Relaxed structures from a DFT study of V on Si's site at the Si core of the Frank partial of vacancy type in SiC (P63mc)

They can include metastable forms and reference structures, such as a clean host or a free molecule. Learned potentials proposed many of the starting structures, and made any amorphous part.

The defect in the dipole's cell (C360Si359V, charge -1), relaxed in r2SCAN:
720
Lattice="15.9459 -19.0004 0.0069 16.0182 19.0004 0.1043 0 0 12.3107" pbc="T T T"
Si 19.475 -8.43 0.047
C 14.193 -6.49 0.048
C 21.254 -8.99 0.053
Si 24.799 -8.021 0.069
C 19.479 -6.544 0.067
Si 15.979 -5.93 0.063
Si 21.234 -5.855 0.07
C 16.023 -4.06 0.095
C 21.245 -3.993 0.084
C 10.705 -3.71 0.064
Si 17.788 -3.437 0.098
Si 12.544 -3.337 0.097
C 17.858 -1.565 0.128
Si 16.122 -0.934 0.144
Si 21.312 -0.904 0.091
C 8.988 2.868 0.117
C 19.485 3.418 0.129
Si 10.732 3.751 0.149
Si 21.255 3.958 0.118
Si 16.029 4.058 0.138
C 10.69 5.611 0.113
Si 7.122 5.753 0.066
C 21.281 5.829 0.101
C 16.009 5.932 0.115
Si 12.458 6.382 0.114
Si 17.773 6.568 0.106
C 7.131 7.66 0.065
C 12.468 8.262 0.095
C 17.769 8.461 0.088
Si 10.661 8.695 0.087
Si 15.993 9.08 0.089
C 10.663 10.577 0.07
C 12.684 -1.511 0.176
Si 10.976 -0.869 0.228
C 16.111 0.931 0.171
C 21.222 0.917 0.171
Si 19.513 1.547 0.155
Si 14.38 1.552 0.194
C 14.289 3.413 0.152
C 11.038 0.92 0.286
Si 9.219 1.026 0.394
Si 6.357 0.229 1.225
C 7.997 -3.322 1.408
Si 4.459 -2.308 1.423
C 4.498 -0.358 1.351
Si 0.804 0.325 1.44
C 16.798 -16.75 1.48
C 18.627 -14.197 1.524
C 13.253 -14.025 1.512
Si 15.045 -13.48 1.52
Si 20.413 -13.514 1.549
C 15.05 -11.564 1.546
C 9.733 -11.112 1.524
Si 13.289 -10.826 1.54
C 7.946 -8.397 1.505
Si 11.513 -8.153 1.541
C 6.165 -5.681 1.48
Si 7.97 -5.23 1.465
C 2.633 -2.903 1.453
C 25.493 0.448 1.481
Si 27.311 0.559 1.546
C 6.353 2.287 1.481
Si 2.674 2.88 1.475
C 20.406 -11.584 1.575
Si 18.612 -10.992 1.563
C 18.6 -9.094 1.58
C 13.267 -8.933 1.556
C 23.926 -8.737 1.603
Si 16.831 -8.455 1.576
Si 22.121 -8.292 1.596
C 16.841 -6.567 1.599
C 22.119 -6.423 1.608
C 11.517 -6.269 1.557
Si 18.608 -5.934 1.608
Si 13.336 -5.834 1.589
Si 23.866 -5.673 1.603
C 18.639 -4.063 1.632
C 13.392 -3.984 1.631
C 23.838 -3.844 1.605
Si 15.177 -3.418 1.64
Si 20.392 -3.4 1.631
Si 9.815 -3.013 1.607
C 29.119 -2.925 1.585
Si 25.442 -2.812 1.596
V 23.994 -0.744 1.612
C 30.922 -0.302 1.562
C 27.423 2.547 1.589
Si 29.223 3.045 1.593
Si 8.039 3.312 1.631
Si 23.889 3.757 1.596
C 8.032 5.223 1.617
C 23.94 5.616 1.608
C 18.642 5.927 1.647
Si 25.758 5.985 1.613
Si 9.779 6.106 1.643
Si 20.422 6.49 1.636
C 9.799 7.99 1.627
Si 7.984 8.385 1.606
C 15.122 8.427 1.631
C 20.421 8.378 1.621
Si 23.997 8.709 1.615
Si 13.329 8.951 1.629
Si 18.659 9.07 1.623
C 13.318 10.852 1.611
C 18.644 10.971 1.608
Si 11.509 11.321 1.606
Si 22.204 11.406 1.605
Si 16.861 11.633 1.607
C 11.495 13.239 1.597
C 16.845 13.555 1.591
Si 13.219 14.102 1.592
Si 18.641 14.171 1.582
Si 14.981 16.759 1.571
C 15.267 -1.554 1.682
C 20.478 -1.542 1.658
Si 13.543 -0.915 1.712
Si 18.721 -0.937 1.669
C 13.559 0.928 1.743
C 18.687 0.926 1.705
Si 22.189 1.434 1.696
Si 16.953 1.561 1.705
C 11.676 3.325 1.699
C 22.11 3.308 1.654
C 16.892 3.439 1.679
Si 13.408 3.994 1.687
Si 18.643 4.049 1.668
C 13.371 5.846 1.656
Si 15.126 6.54 1.65
C 9.946 -1.18 1.796
Si 11.822 1.509 1.799
C 8.761 -0.07 2.043
C 7.282 -0.562 2.611
Si 7.18 -2.514 2.902
Si 3.573 0.306 2.925
C 14.068 -16.684 3.025
Si 15.891 -16.093 3.027
Si 8.847 -7.858 3.044
C 8.831 -5.956 3.022
Si 5.314 -4.953 3.011
C 5.347 -3.007 2.972
C 1.731 -0.324 2.968
Si 24.63 1.193 3.005
C 3.595 2.239 3.006
Si 5.409 2.91 3.029
C 15.926 -14.168 3.055
Si 17.722 -13.552 3.067
Si 12.39 -13.302 3.055
C 17.723 -11.633 3.095
C 12.387 -11.387 3.076
Si 15.948 -10.966 3.09
Si 21.268 -10.878 3.122
Si 10.638 -10.578 3.066
C 15.937 -9.072 3.109
C 21.254 -8.99 3.128
C 10.601 -8.685 3.074
Si 14.178 -8.368 3.102
Si 19.474 -8.43 3.125
Si 24.799 -8.021 3.14
C 14.193 -6.49 3.126
C 19.478 -6.545 3.145
C 24.798 -6.149 3.138
Si 15.979 -5.93 3.141
Si 21.233 -5.858 3.149
Si 10.659 -5.576 3.095
Si 26.511 -5.22 3.131
C 10.705 -3.711 3.142
Si 22.982 -3.302 3.147
C 26.476 -3.279 3.123
Si 28.168 -2.314 3.12
C 28.134 -0.257 3.1
Si 29.999 0.36 3.109
C 24.712 3.045 3.117
Si 26.567 3.311 3.129
C 5.389 4.875 3.081
Si 7.122 5.753 3.143
Si 23.082 6.307 3.148
C 7.131 7.661 3.142
C 10.663 10.577 3.144
C 21.306 10.838 3.145
C 15.976 10.983 3.149
Si 14.176 11.561 3.146
Si 19.541 11.58 3.143
C 14.15 13.5 3.132
C 19.53 13.502 3.125
Si 15.932 14.19 3.127
C 15.911 16.118 3.111
Si 17.733 16.751 3.095
C 16.024 -4.06 3.173
C 21.244 -3.997 3.167
Si 17.789 -3.437 3.176
Si 12.544 -3.337 3.174
C 17.861 -1.565 3.207
C 23.091 -1.444 3.234
Si 16.124 -0.935 3.22
Si 21.323 -0.913 3.224
C 16.116 0.93 3.245
Si 19.554 1.544 3.242
C 8.988 2.868 3.195
C 14.29 3.412 3.229
C 19.496 3.415 3.207
Si 10.732 3.751 3.226
Si 21.265 3.952 3.193
Si 16.031 4.057 3.215
C 26.609 5.236 3.152
C 10.689 5.611 3.19
C 21.285 5.824 3.172
C 16.01 5.932 3.191
Si 12.458 6.383 3.191
Si 17.774 6.567 3.183
C 23.08 8.188 3.152
C 12.468 8.262 3.172
C 17.769 8.461 3.165
Si 10.661 8.695 3.163
Si 21.326 8.943 3.156
Si 15.993 9.08 3.166
C 12.683 -1.512 3.253
Si 10.975 -0.869 3.305
C 21.301 0.916 3.279
Si 14.383 1.552 3.269
C 11.037 0.92 3.363
Si 9.218 1.026 3.471
Si 6.357 0.229 4.303
C 4.498 -0.358 4.429
Si 7.97 -5.23 4.543
C 7.997 -3.322 4.486
C 2.633 -2.904 4.531
Si 4.459 -2.308 4.501
Si 0.804 0.324 4.521
C 16.797 -16.751 4.56
C 18.626 -14.198 4.602
C 13.244 -14.037 4.59
Si 15.04 -13.487 4.598
Si 20.412 -13.514 4.627
C 15.047 -11.569 4.623
C 9.734 -11.108 4.602
Si 18.612 -10.993 4.641
Si 13.289 -10.825 4.618
C 13.267 -8.933 4.634
C 7.946 -8.396 4.583
Si 11.513 -8.153 4.619
C 11.517 -6.269 4.634
C 6.165 -5.681 4.557
C 30.92 -0.304 4.646
C 25.343 0.423 4.576
Si 27.241 0.519 4.627
C 6.353 2.287 4.559
Si 2.673 2.88 4.554
Si 14.98 16.757 4.649
C 20.406 -11.584 4.652
C 18.6 -9.094 4.658
C 23.927 -8.738 4.679
Si 16.831 -8.455 4.655
Si 22.12 -8.299 4.673
C 16.841 -6.567 4.678
C 22.117 -6.433 4.685
Si 18.607 -5.935 4.686
Si 13.336 -5.834 4.667
Si 23.865 -5.702 4.682
C 18.638 -4.065 4.711
C 13.392 -3.985 4.709
C 23.842 -3.889 4.685
Si 15.176 -3.418 4.717
Si 20.388 -3.402 4.711
Si 9.815 -3.013 4.684
Si 25.491 -2.962 4.68
C 29.117 -2.928 4.662
Si 24.217 -1.096 4.682
C 27.387 2.516 4.667
Si 29.204 3.026 4.671
Si 8.039 3.312 4.708
C 22.102 3.341 4.745
Si 23.888 3.771 4.673
Si 18.645 4.048 4.744
C 8.032 5.223 4.695
C 23.942 5.625 4.678
C 13.371 5.846 4.733
C 18.643 5.926 4.723
Si 25.76 5.99 4.692
Si 9.779 6.105 4.721
Si 15.126 6.54 4.727
Si 20.423 6.49 4.709
C 9.8 7.99 4.705
Si 7.985 8.384 4.683
C 15.123 8.427 4.708
C 20.421 8.378 4.696
Si 23.997 8.71 4.692
Si 13.329 8.951 4.707
Si 18.659 9.07 4.699
C 13.318 10.851 4.688
C 18.644 10.971 4.685
Si 11.508 11.318 4.679
Si 22.204 11.406 4.682
Si 16.861 11.632 4.684
C 11.491 13.238 4.666
C 16.844 13.555 4.668
Si 13.218 14.099 4.668
Si 18.641 14.171 4.66
C 15.266 -1.554 4.758
C 20.459 -1.544 4.753
Si 13.542 -0.915 4.788
Si 18.712 -0.936 4.752
C 13.558 0.928 4.817
C 18.692 0.928 4.777
Si 16.956 1.562 4.777
C 11.676 3.325 4.776
C 16.894 3.439 4.754
Si 13.408 3.994 4.763
C 9.945 -1.18 4.873
Si 11.822 1.509 4.875
Si 22.187 1.489 4.88
C 8.76 -0.07 5.121
C 7.282 -0.563 5.689
C 5.347 -3.007 6.05
Si 7.18 -2.514 5.98
C 1.731 -0.325 6.047
Si 3.573 0.305 6.003
Si 24.495 1.255 6.024
C 14.055 -16.692 6.103
Si 15.883 -16.098 6.104
C 15.922 -14.172 6.133
Si 17.719 -13.554 6.145
Si 12.388 -13.303 6.133
Si 10.639 -10.578 6.144
Si 8.847 -7.858 6.122
C 8.831 -5.957 6.099
Si 5.314 -4.953 6.089
C 3.595 2.238 6.084
Si 5.409 2.91 6.107
C 17.722 -11.635 6.173
C 12.388 -11.387 6.153
Si 15.946 -10.969 6.168
Si 21.268 -10.88 6.2
C 15.936 -9.074 6.187
C 21.254 -8.993 6.207
C 10.601 -8.684 6.152
Si 14.178 -8.368 6.18
Si 19.475 -8.431 6.203
Si 24.8 -8.031 6.221
C 14.192 -6.49 6.203
C 19.479 -6.545 6.223
C 24.801 -6.163 6.221
Si 15.978 -5.93 6.219
Si 21.235 -5.861 6.226
Si 10.658 -5.576 6.173
Si 26.521 -5.251 6.219
C 21.248 -3.998 6.243
C 10.705 -3.711 6.219
Si 22.989 -3.311 6.224
C 26.494 -3.324 6.218
Si 28.166 -2.328 6.201
C 23.145 -1.419 6.231
C 28.093 -0.272 6.177
Si 29.978 0.354 6.186
C 24.708 3.082 6.202
Si 26.553 3.314 6.213
C 5.389 4.874 6.159
C 26.609 5.24 6.228
Si 7.122 5.752 6.221
Si 23.081 6.31 6.227
C 7.131 7.66 6.22
C 23.081 8.19 6.229
C 12.47 8.26 6.25
C 17.77 8.461 6.242
Si 10.663 8.692 6.241
Si 21.325 8.943 6.233
Si 15.994 9.079 6.243
C 10.666 10.574 6.222
C 21.306 10.838 6.223
C 15.976 10.983 6.226
Si 14.175 11.559 6.224
Si 19.541 11.58 6.221
C 14.149 13.498 6.21
C 19.53 13.502 6.202
Si 15.931 14.188 6.205
C 15.91 16.117 6.189
Si 17.733 16.749 6.173
C 16.022 -4.06 6.251
Si 17.786 -3.437 6.253
Si 12.544 -3.337 6.252
C 17.853 -1.566 6.285
C 12.683 -1.511 6.329
Si 16.119 -0.934 6.298
Si 21.344 -0.913 6.287
C 16.112 0.931 6.316
Si 19.528 1.546 6.329
Si 14.38 1.552 6.343
C 8.988 2.868 6.272
C 14.289 3.413 6.305
C 19.49 3.418 6.287
Si 10.732 3.751 6.303
Si 21.253 3.973 6.28
Si 16.03 4.057 6.291
C 10.69 5.611 6.267
C 21.28 5.838 6.252
C 16.01 5.932 6.268
Si 12.459 6.381 6.268
Si 17.774 6.567 6.259
Si 10.974 -0.869 6.382
C 11.037 0.92 6.439
C 21.257 0.914 6.379
Si 9.218 1.026 6.548
Si 6.357 0.229 7.38
C 4.499 -0.359 7.507
C 16.793 -16.753 7.636
C 6.165 -5.681 7.635
Si 7.969 -5.23 7.62
C 7.997 -3.322 7.563
C 2.632 -2.905 7.608
Si 4.46 -2.309 7.579
Si 0.798 0.323 7.597
C 25.256 0.462 7.624
C 6.353 2.287 7.636
Si 2.671 2.878 7.631
C 18.624 -14.199 7.68
C 13.24 -14.04 7.667
Si 15.037 -13.49 7.676
Si 20.412 -13.515 7.705
C 15.046 -11.571 7.701
C 20.406 -11.585 7.73
C 9.734 -11.108 7.68
Si 18.611 -10.994 7.719
Si 13.288 -10.826 7.696
C 18.599 -9.095 7.736
C 13.266 -8.933 7.712
Si 16.83 -8.456 7.732
C 7.945 -8.397 7.661
Si 11.513 -8.153 7.697
C 11.516 -6.269 7.712
Si 13.336 -5.834 7.744
C 29.115 -2.932 7.742
Si 24.213 -1.092 7.737
C 30.909 -0.307 7.721
Si 27.186 0.524 7.697
C 27.375 2.515 7.745
Si 29.193 3.021 7.75
C 16.844 13.554 7.746
Si 13.218 14.094 7.748
Si 18.641 14.17 7.738
Si 14.977 16.755 7.727
C 23.927 -8.741 7.759
Si 22.12 -8.3 7.751
C 16.841 -6.568 7.755
C 22.117 -6.435 7.763
Si 18.607 -5.935 7.764
Si 23.866 -5.704 7.761
C 18.638 -4.065 7.786
C 13.391 -3.985 7.787
C 23.841 -3.889 7.763
Si 15.175 -3.418 7.794
Si 20.389 -3.404 7.786
Si 9.815 -3.013 7.762
Si 25.491 -2.963 7.759
C 15.262 -1.554 7.835
C 20.469 -1.548 7.812
Si 18.714 -0.937 7.822
Si 8.039 3.312 7.786
C 16.888 3.44 7.832
C 22.091 3.35 7.822
Si 23.881 3.777 7.758
Si 13.407 3.994 7.841
Si 18.639 4.052 7.823
C 8.033 5.223 7.772
C 23.938 5.63 7.76
C 13.371 5.846 7.811
C 18.641 5.929 7.801
Si 25.758 5.99 7.771
Si 9.78 6.105 7.799
Si 15.127 6.539 7.804
Si 20.42 6.497 7.79
C 9.801 7.989 7.783
Si 7.986 8.382 7.762
C 15.124 8.426 7.786
C 20.42 8.383 7.775
Si 23.996 8.709 7.771
Si 13.331 8.948 7.785
Si 18.659 9.072 7.778
C 13.32 10.847 7.767
C 18.644 10.972 7.763
Si 11.511 11.31 7.762
Si 22.203 11.406 7.76
Si 16.86 11.632 7.762
C 11.496 13.224 7.753
Si 13.539 -0.914 7.865
C 13.557 0.928 7.894
C 18.665 0.926 7.853
Si 16.94 1.562 7.854
C 11.676 3.325 7.853
C 9.946 -1.18 7.951
Si 11.821 1.51 7.952
Si 22.147 1.495 7.963
C 8.761 -0.069 8.199
C 7.282 -0.562 8.767
C 5.347 -3.007 9.128
Si 7.18 -2.514 9.057
C 1.731 -0.326 9.121
Si 3.573 0.305 9.079
Si 24.436 1.257 9.147
C 14.051 -16.693 9.179
Si 15.881 -16.099 9.181
C 15.921 -14.173 9.21
Si 17.718 -13.555 9.222
Si 12.385 -13.305 9.211
C 12.387 -11.389 9.231
Si 15.945 -10.97 9.245
Si 10.638 -10.579 9.222
C 10.601 -8.685 9.23
Si 8.847 -7.859 9.2
C 8.831 -5.957 9.177
Si 5.314 -4.953 9.167
C 28.07 -0.272 9.247
C 3.595 2.238 9.16
Si 5.409 2.91 9.184
C 5.389 4.874 9.236
Si 17.733 16.749 9.25
C 17.721 -11.636 9.251
Si 21.268 -10.88 9.278
C 15.936 -9.074 9.264
C 21.254 -8.993 9.285
Si 14.178 -8.368 9.257
Si 19.475 -8.431 9.28
Si 24.8 -8.03 9.301
C 14.192 -6.49 9.281
C 19.479 -6.545 9.3
C 24.8 -6.162 9.301
Si 15.978 -5.93 9.296
Si 21.235 -5.861 9.304
Si 10.659 -5.576 9.251
Si 26.519 -5.25 9.3
C 16.022 -4.06 9.327
C 21.247 -3.998 9.319
C 10.705 -3.711 9.297
Si 17.785 -3.437 9.329
Si 12.544 -3.337 9.33
Si 22.986 -3.308 9.301
C 26.491 -3.324 9.296
Si 28.159 -2.326 9.279
C 23.136 -1.416 9.274
Si 29.967 0.354 9.258
C 24.703 3.083 9.283
Si 26.544 3.309 9.292
C 26.607 5.237 9.306
C 10.69 5.611 9.346
Si 7.122 5.752 9.299
C 21.277 5.841 9.332
C 16.009 5.932 9.347
Si 23.08 6.307 9.31
Si 12.459 6.381 9.347
Si 17.773 6.569 9.338
C 7.131 7.66 9.298
C 23.081 8.188 9.31
C 12.47 8.26 9.328
C 17.77 8.462 9.32
Si 10.662 8.692 9.32
Si 21.325 8.943 9.313
Si 15.994 9.079 9.321
C 10.665 10.574 9.304
C 21.306 10.837 9.301
C 15.976 10.983 9.305
Si 14.175 11.559 9.303
Si 19.541 11.58 9.299
C 14.149 13.498 9.289
C 19.53 13.502 9.28
Si 15.931 14.188 9.283
C 15.91 16.116 9.266
C 17.85 -1.566 9.355
C 12.683 -1.511 9.408
Si 16.117 -0.934 9.373
Si 21.333 -0.911 9.351
C 16.104 0.931 9.396
C 21.204 0.91 9.436
Si 19.499 1.546 9.399
Si 14.376 1.552 9.422
C 8.989 2.868 9.35
C 14.287 3.413 9.384
C 19.482 3.42 9.364
Si 10.732 3.751 9.381
Si 21.246 3.976 9.357
Si 16.028 4.058 9.37
Si 10.975 -0.868 9.46
C 11.038 0.92 9.518
Si 9.219 1.026 9.626
Si 6.357 0.229 10.458
C 7.997 -3.322 10.641
C 4.498 -0.358 10.584
C 16.796 -16.752 10.712
C 13.241 -14.04 10.745
C 7.946 -8.397 10.739
C 6.165 -5.681 10.713
Si 7.97 -5.23 10.698
C 2.633 -2.904 10.686
Si 4.46 -2.308 10.656
Si 0.801 0.324 10.67
C 25.278 0.448 10.705
C 6.353 2.287 10.714
Si 2.673 2.879 10.708
C 18.626 -14.198 10.757
Si 15.037 -13.489 10.754
Si 20.412 -13.515 10.782
C 15.046 -11.57 10.779
C 20.406 -11.584 10.808
C 9.733 -11.111 10.757
Si 18.612 -10.993 10.796
Si 13.288 -10.826 10.774
C 18.6 -9.094 10.813
C 13.266 -8.933 10.789
C 23.927 -8.738 10.838
Si 16.83 -8.456 10.809
Si 22.12 -8.298 10.829
Si 11.513 -8.153 10.774
C 16.84 -6.568 10.832
C 22.117 -6.432 10.841
C 11.517 -6.269 10.79
Si 18.606 -5.935 10.841
Si 13.336 -5.834 10.822
Si 23.864 -5.697 10.84
C 23.84 -3.883 10.84
Si 9.815 -3.013 10.84
Si 25.485 -2.949 10.836
C 29.115 -2.927 10.82
Si 24.2 -1.081 10.792
C 30.915 -0.304 10.79
Si 27.195 0.521 10.784
C 27.378 2.512 10.823
Si 29.195 3.022 10.828
Si 23.878 3.758 10.839
C 23.939 5.619 10.844
Si 25.756 5.986 10.849
Si 7.985 8.384 10.84
Si 23.996 8.708 10.849
C 13.318 10.851 10.845
C 18.644 10.972 10.841
Si 11.508 11.318 10.843
Si 22.204 11.406 10.838
Si 16.86 11.633 10.84
C 11.492 13.237 10.838
C 16.844 13.555 10.824
Si 13.217 14.099 10.827
Si 18.641 14.171 10.815
Si 14.978 16.757 10.803
C 18.635 -4.066 10.863
C 13.392 -3.984 10.864
Si 15.176 -3.418 10.872
Si 20.385 -3.404 10.861
C 15.267 -1.553 10.914
C 20.449 -1.55 10.874
Si 13.542 -0.914 10.945
Si 18.703 -0.935 10.895
C 18.654 0.927 10.932
Si 16.934 1.562 10.934
Si 8.039 3.312 10.864
C 11.676 3.325 10.932
C 22.088 3.344 10.889
C 16.886 3.441 10.911
Si 13.407 3.994 10.92
Si 18.638 4.052 10.901
C 8.033 5.223 10.85
C 13.371 5.846 10.89
C 18.64 5.929 10.88
Si 9.779 6.105 10.877
Si 15.126 6.54 10.883
Si 20.42 6.494 10.872
C 9.8 7.989 10.861
C 15.123 8.427 10.864
C 20.42 8.38 10.855
Si 13.329 8.95 10.863
Si 18.659 9.071 10.856
C 9.946 -1.179 11.029
C 13.559 0.928 10.975
Si 11.822 1.51 11.031
Si 22.156 1.477 10.961
C 8.761 -0.069 11.276
C 7.282 -0.562 11.844
Si 7.18 -2.514 12.135
Si 5.314 -4.953 12.244
C 5.347 -3.007 12.205
C 1.731 -0.324 12.198
Si 3.573 0.305 12.157
Si 24.476 1.197 12.244
C 3.595 2.239 12.238
C 14.066 -16.686 12.254
Si 15.888 -16.095 12.257
C 15.925 -14.168 12.287
Si 17.721 -13.553 12.299
Si 12.386 -13.304 12.288
C 17.723 -11.634 12.328
C 12.386 -11.388 12.309
Si 15.947 -10.967 12.322
Si 10.638 -10.58 12.299
C 15.937 -9.072 12.341
C 10.601 -8.685 12.307
Si 14.178 -8.368 12.335
Si 8.847 -7.858 12.277
C 8.831 -5.956 12.255
Si 10.659 -5.576 12.328
C 23.093 -1.417 12.285
C 28.125 -0.261 12.319
Si 29.993 0.358 12.33
Si 5.409 2.91 12.262
C 5.389 4.875 12.314
C 15.911 16.118 12.343
Si 17.733 16.75 12.327
Si 21.268 -10.878 12.356
C 24.799 -6.149 12.38
Si 26.512 -5.22 12.385
Si 22.984 -3.287 12.378
C 26.477 -3.282 12.384
Si 28.165 -2.313 12.358
C 24.708 3.046 12.372
Si 26.553 3.302 12.371
C 26.606 5.233 12.383
Si 23.081 6.304 12.386
C 23.08 8.186 12.387
Si 21.325 8.943 12.391
C 21.306 10.837 12.379
C 15.976 10.983 12.382
Si 14.176 11.561 12.38
Si 19.541 11.58 12.377
C 14.15 13.5 12.366
C 19.531 13.502 12.358
Si 15.931 14.19 12.36
